DFT results

Within PBE, orthorhombic Ba2ZrTiO6 (#38) (-0.5% uniaxial deformation along [100]) is found to have a longest Ti bond length in the first coordination shell of 1.966 Å and a mean lateral strain ε_lat of 0.166 %.